crystal  system  method  remark  result
elementary step AlH(CH3)2F* → Al(CH3)2F* + H* on the Al termination of RuAl(100) at 13.0 nm⁻² F precoverage  1.07 nm² surface supercell  harmonic transition-state theory on optB88-vdW//rev-vdW-DF2  the same calculation in rev-vdW-DF2 missed its lab check on clean surfaces' barriers; the surface itself rearranges; the layer rearranges into a higher form than its reference, and a lower one may exist; no saddle, and the path may rise further  log10 of the forward rate constant in s⁻¹ (200 °C) 5.3; log10 of the forward rate constant in s⁻¹ (300 °C) 6.4; log10 of the forward rate constant in s⁻¹ (400 °C) 7.2
CH3C(CH)C(CH2)CH3* + O* → CH3C(CH)C(CH)CH3* + OH* step on the (10-11) surface of Ru  -  harmonic transition-state theory on RPBE//rev-vdW-DF2  -  log10 of the forward rate constant in s⁻¹ (200 °C, per site at unit coverages) 1.4; log10 of the forward rate constant in s⁻¹ (300 °C, per site at unit coverages) 3.6; log10 of the forward rate constant in s⁻¹ (400 °C, per site at unit coverages) 5.1; log10 of the backward rate constant in s⁻¹ (300 °C, per site at unit coverages) 3.9
WOCl4 + SiH3 → WOCl3 + SiH3Cl reaction with all species adsorbed on the Si-terminated (112) surface of the tetragonal phase of WSi2  -  harmonic transition-state theory on optB88-vdW//rev-vdW-DF2  the same calculation in rev-vdW-DF2 missed its lab check on barriers; further bonds break past the saddle  log10 of the forward rate constant in s⁻¹ (200 °C, per site at unit coverages) -0.6; log10 of the forward rate constant in s⁻¹ (300 °C, per site at unit coverages) 1.5; log10 of the forward rate constant in s⁻¹ (400 °C, per site at unit coverages) 3.0
CH2NC_ad → CHNC_ad + H_ad on the (010) facet of ScSi terminated by both Sc and Si (axis lengths c < a < b)  -  harmonic transition-state theory on rev-vdW-DF2  this method missed its lab check on barriers  log10 of the forward rate constant in s⁻¹ (200 °C) 3.1; log10 of the forward rate constant in s⁻¹ (300 °C) 4.8; log10 of the forward rate constant in s⁻¹ (400 °C) 6.1
reaction of adsorbed H2O with adsorbed Cl to give adsorbed HCl and OH on the Si-terminated hexagonal MoSi2(10-11) surface  -  harmonic transition-state theory on optB88-vdW//rev-vdW-DF2  the same calculation in rev-vdW-DF2 missed its lab check on barriers  log10 of the forward rate constant in s⁻¹ (200 °C, per site at unit coverages) 8.8; log10 of the forward rate constant in s⁻¹ (300 °C, per site at unit coverages) 9.4; log10 of the forward rate constant in s⁻¹ (400 °C, per site at unit coverages) 9.8; log10 of the backward rate constant in s⁻¹ (300 °C, per site at unit coverages) 9.7
the reaction AlI2* → AlI* + I* on Al/Co-terminated CoAl(110)  -  harmonic transition-state theory on optB88-vdW//rev-vdW-DF2  the same calculation in rev-vdW-DF2 missed its lab check on barriers; a bond is so stretched that an adsorbate may be little more than its pieces  log10 of the forward rate constant in s⁻¹ (200 °C) 11.1; log10 of the forward rate constant in s⁻¹ (300 °C) 11.4; log10 of the forward rate constant in s⁻¹ (400 °C) 11.6
dissociation of adsorbed H2 into 2 adsorbed H atoms on Mo(110) at a Cl precoverage of 8.9 nm⁻²  1.12 nm² surface supercell  harmonic transition-state theory on optB88-vdW//rev-vdW-DF2  the same calculation in rev-vdW-DF2 missed its lab check on clean surfaces' barriers  log10 of the forward rate constant in s⁻¹ (200 °C) 2.3; log10 of the forward rate constant in s⁻¹ (300 °C) 3.5; log10 of the forward rate constant in s⁻¹ (400 °C) 4.3; log10 of the reaction probability per collision from the gas (300 °C, if the layer doesn't block it) -7.6
elementary step *CH3CCHC → *CH2CCHC + *H on the Ni/Si-terminated (010) facet of NiSi in the cell setting with b < a < c  -  harmonic transition-state theory on rev-vdW-DF2  this method missed its lab check on barriers  log10 of the forward rate constant in s⁻¹ (200 °C) 3.5; log10 of the forward rate constant in s⁻¹ (300 °C) 5.1; log10 of the forward rate constant in s⁻¹ (400 °C) 6.3; log10 of the backward rate constant in s⁻¹ (300 °C, per site at unit coverages) 6.6
reaction chain-C6* → 2 CCC* on Al/Ir-terminated IrAl(110)  chain-C6: a chain of bare carbon atoms  harmonic transition-state theory on r²SCAN+rVV10//rev-vdW-DF2  the same calculation in rev-vdW-DF2 missed its lab check on barriers  log10 of the forward rate constant in s⁻¹ (200 °C) -6.1; log10 of the forward rate constant in s⁻¹ (300 °C) -2.9; log10 of the forward rate constant in s⁻¹ (400 °C) -0.6; log10 of the backward rate constant in s⁻¹ (300 °C, per site at unit coverages) 3.1
CF3C(O)2CHC(CF3)O* dissociation to CF2C(O)CHC(CF3)(O)O* + F* at the (111) surface of copper  -  harmonic transition-state theory on r²SCAN+rVV10//rev-vdW-DF2  the same calculation in rev-vdW-DF2 missed its lab check on barriers  log10 of the forward rate constant in s⁻¹ (200 °C) 2.1; log10 of the forward rate constant in s⁻¹ (300 °C) 4.0; log10 of the forward rate constant in s⁻¹ (400 °C) 5.4; log10 of the backward rate constant in s⁻¹ (300 °C, per site at unit coverages) 6.9
Al(CH3)2Cl* + TiF4* -> Al(CH3)2ClF* + TiF3* on γ-TiAl(110) with Al termination  -  harmonic transition-state theory on optB88-vdW//rev-vdW-DF2  the same calculation in rev-vdW-DF2 missed its lab check on barriers; a much lower path may exist  log10 of the forward rate constant in s⁻¹ (200 °C, per site at unit coverages) -2.4; log10 of the forward rate constant in s⁻¹ (300 °C, per site at unit coverages) 0.6; log10 of the forward rate constant in s⁻¹ (400 °C, per site at unit coverages) 2.6; log10 of the backward rate constant in s⁻¹ (300 °C, per site at unit coverages) 2.2
splitting of chemisorbed Al(CH3)2ClI into adsorbed Al(CH3)2I and a chlorine adatom on Al-terminated Al3Ta(110)  -  harmonic transition-state theory on rev-vdW-DF2  this method missed its lab check on barriers; an earlier saddle may be higher  log10 of the forward rate constant in s⁻¹ (200 °C) 7.2; log10 of the forward rate constant in s⁻¹ (300 °C) 8.1; log10 of the forward rate constant in s⁻¹ (400 °C) 8.8; log10 of the backward rate constant in s⁻¹ (300 °C, per site at unit coverages) 6.9